DFT results

crystal, system, theory, remark, result
CCC adsorbed on Al/Ru-terminated RuAl(110), -, rev-vdW-DF2, this method missed its lab check, "formation energy (reference species: CH4(g), H2(g)) 4.77 eV"
CCCHC(CF2)O adsorbed on Al/Cu-terminated θ-CuAl2(101), -, r²SCAN+rVV10//rev-vdW-DF2, the same calculation in rev-vdW-DF2 missed its lab check, "formation energy ΔEf with respect to gaseous CH4, H2O, HF and H2 8.98 eV"
interstitial H near the interface of HfO2/SiO2 on Si(001), "1.3 Å into the amorphous SiO2 from interface 1, the upper (001) face of Si against SiO2, bonded to 1 Si at charge +1, bonded to 1 Si at charge -1, Fermi level at the VBM of Si, against H2 molecules", HISS, one site in one model; its rebonding leaves an atom further out short of a bond; not checked against measurements, ΔHf (q = 0) 1.20 eV
adsorbed CH2OH on Ru(0001) with preadsorbed CH2CHCH2 at 2.9 per nm², 1.02 nm² cell, r²SCAN+rVV10//rev-vdW-DF2, the same calculation in rev-vdW-DF2 missed its lab check on clean surfaces, "ΔE_form with CH4, H2O and H2 gases as the energy reference 0.88 eV; adsorption energy difference from the bare surface (positive if weaker) 0.14 eV"
SiCH3 adsorbed on a silicon-terminated NbSi2(10-12) slab precovered with 9.8 carbon atoms per nm², 1.53 nm² cell, r²SCAN+rVV10//rev-vdW-DF2, the same calculation in rev-vdW-DF2 missed its lab check on clean surfaces; the surface itself rearranges; the layer rearranges into a lower form than its reference; the search may have missed a lower arrangement of the layer; may include a further rebuilding of the surface; the layer is metastable, "ΔE_form with CH4, SiH4 and H2 gases as the energy reference 0.81 eV; adsorption energy difference from the bare surface (positive if weaker) 1.43 eV"
interstitial H near the interface of ZrO2/SiO2 on Si(001), "2.4 Å into the amorphous ZrO2 from interface 2, the first interface of SiO2 with ZrO2, bonded to 1 O at charge +1, bonded to 2 Zr at charge -1, Fermi level at the VBM of Si, against H2 molecules", HSE06, one site in one model; not converged with the cell's size; not checked against measurements, ΔHf (q = +1) -0.65 eV
oxygen vacancy (V_O) in amorphous gallium tin zinc oxide with Ga:Sn:Zn = 1:2:4, "mean over sites, Fermi level at the conduction band minimum, against ½O2", DD-PBE0, "a learned potential made the glass; not checked against measurements; some of its traps are shallow in r2SCAN, and may ionise in a larger cell", charged-state formation energy (q = 0) 3.43 eV
Al(CH3)2 adsorbed on Al/Sc-terminated Al3Sc(111) precovered with 2.5 Me-amd per nm², "2.03 nm² cell, Me-amd: N,N'-dimethylacetamidinate", rev-vdW-DF2, this method missed its lab check on clean surfaces, "formation energy (reference species: Al(s), CH4(g), H2(g)) 0.27 eV"